Simulation summary

We ran DFT-PBEsol on FeVO4 (iron vanadate) (space group #12) (remark: not the ground state; doubtful) and found that its formation energy is -1.87 eV/atom. In experiments on FeVO4 (P-1), the formation enthalpy is -277.72 kcal/mol (298 K). When In3Sn4 (space group #12) is calculated with DFT-PBEsol, the formation energy is 0.07 eV/atom. When GeSnC (space group #119) is calculated with PET-OMAD-S (machine-learned potential), the formation energy is 0.65 eV/atom. When Cs3TeO3F3 (space group R3) is calculated with SevenNet-l3i5 (machine-learned potential), the formation energy is -1.99 eV/atom. When CuZnAs (space group #186) is calculated with DFT-PBEsol, the formation energy is -0.02 eV/atom. We ran DFT-HSE06 on Cs2HAuBr6 (space group #139) and found that its formation energy is -1.02 eV/atom. We ran DFT-PBEsol on MnP-type SnPd (remark: doubtful) and found that its formation energy is -0.58 eV/atom. When Rh2Ni3 (space group Immm) is calculated with DFT-PBEsol, the formation energy is 0.06 eV/atom.